When InAl3As3Sb (Cm) is calculated with LDA (remark: doubtful: it includes the strain energy of another functional's geometry), the formation energy from the elements is -0.34 eV per atom.
When NbPd6Ta (P-6m2) is calculated with r²SCAN, the formation energy from the elements is -0.43 eV per atom.
When CsKCdPbO4 (P2/m) is calculated with PBEsol, the formation energy from the elements is -1.17 eV per atom.
We ran PET-OMat-S (machine-learned potential) on Ag2Au2GeSb3 (P4/mmm) and found that its formation energy from the elements is 0.13 eV per atom.
We ran r2SCAN+D3(BJ) on As2In4PSb (I-42m) and found that its formation energy from the elements is -0.32 eV per atom.
We ran LAK on InS2Sc (R-3m) (remark: doubtful: it includes the strain energy of another functional's geometry) and found that its formation energy from the elements is -1.55 eV per atom.
When O12Ti6W (R-3) is calculated with HSE06 (remark: doubtful: it includes the strain energy of another functional's geometry), the formation energy from the elements is -2.84 eV per atom.
When AuGaZn2 (P4/mmm) is calculated with vdW-DF2 (remark: doubtful: it relaxed to a cell whose proportions differ from the given one's by over 8%), the formation energy from the elements is -0.08 eV per atom.
We ran r²SCAN on Ge2Hf2Ta (P4/mbm) and found that its formation energy from the elements is -0.71 eV per atom.
We ran PBEsol on TiZnZr4 (Cmmm) and found that its formation energy from the elements is -0.05 eV per atom.
When As3In4S4SbSn4 (R3m) is calculated with r²SCAN, the formation energy from the elements is -0.27 eV per atom.
When HfTi2VSe8 (P2/m) is calculated with PBEsol (remark: doubtful: it includes the strain energy of another functional's geometry), the formation energy from the elements is -1.06 eV per atom.
When Ag2Au6Zn3 (C2/m) is calculated with PET-OMat-S (machine-learned potential), the formation energy from the elements is -0.15 eV per atom.
We ran r2SCAN+D3(BJ) on SSb6Se3Te5 (Cm) and found that its formation energy from the elements is -0.18 eV per atom.
We ran MS-PBEl on Co3NiSi4Zr4 (Pm) (remark: doubtful: it includes the strain energy of another functional's geometry) and found that its formation energy from the elements is -0.84 eV per atom.
When GeSSe (Pmm2) is calculated with PET-OMAD-S (machine-learned potential) (remark: doubtful: it includes the strain energy of another functional's geometry), the formation energy from the elements is -0.23 eV per atom.
We ran vdW-DF2 on AlNi6Ti5 (Immm) (remark: doubtful: it includes the strain energy of another functional's geometry) and found that its formation energy from the elements is -0.40 eV per atom.
When AgCa2N (Cmcm) is calculated with LDA (remark: doubtful: it includes the strain energy of another functional's geometry), the formation energy from the elements is -0.80 eV per atom.
When Sr3SiO5 (P4/ncc) is calculated with LDA (remark: doubtful: it includes the strain energy of another functional's geometry), the formation energy from the elements is -3.34 eV per atom.
When AlGa3SeTe5 (Cm) is calculated with LDA (remark: doubtful: it includes the strain energy of another functional's geometry), the formation energy from the elements is -0.34 eV per atom.
When BaBi2MgO5 (Immm) is calculated with HSE06, the formation energy from the elements is -1.79 eV per atom.
We ran SOGGA on Al2GeSe (I-42d) (remark: doubtful: it includes the strain energy of another functional's geometry) and found that its formation energy from the elements is -0.24 eV per atom.
When BaGa3 (P6_3/mmc) is calculated with WC (remark: doubtful: it includes the strain energy of another functional's geometry), the formation energy from the elements is -0.40 eV per atom.
When SrScAs (I4/mmm) is calculated with r²SCAN, the formation energy from the elements is -1.07 eV per atom.
When Hf3Si (Pm-3m) is calculated with r²SCAN, the formation energy from the elements is -0.28 eV per atom.
When AsIn5PSb3 (Imm2) is calculated with PBEsol, the formation energy from the elements is -0.09 eV per atom.
When Ga3Ru8SiV4 (Pmmm) is calculated with PBEsol, the formation energy from the elements is -0.44 eV per atom.
When GeMg4Se8Si (F-43m) is calculated with PBEsol+D3 (remark: doubtful: it includes the strain energy of another functional's geometry), the formation energy from the elements is -0.81 eV per atom.
When F6OSn4 (P2_12_12_1) is calculated with HSE06, the formation energy from the elements is -2.11 eV per atom.
When Tl2SeBr6 (I4/m) is calculated with r2SCAN+rVV10 (remark: doubtful: it includes the strain energy of another functional's geometry), the formation energy from the elements is -0.75 eV per atom.
When BrIOY2 (C2/m) is calculated with rev-vdW-DF2, the formation energy from the elements is -2.36 eV per atom.
We ran HSE06 on CoFe2Ni2Pt (P4mm) (remark: doubtful: it includes the strain energy of another functional's geometry) and found that its formation energy from the elements is -0.14 eV per atom.